Computed values

Calculations on TiGeO4 (Cmmm) (-0.8% biaxial strain in the (001) plane) with GGA-PBE (remark: without LO-TO splitting) yield a highest-frequency Γ mode without LO–TO splitting of 786 cm^-1.
Calculations on tungsten molybdenum silicide (WMo2Si6) (C222, no. 21) (-4.5% biaxial (001) strain at constant perpendicular cell length) with LAK yield a calculated band gap of 0.29 eV.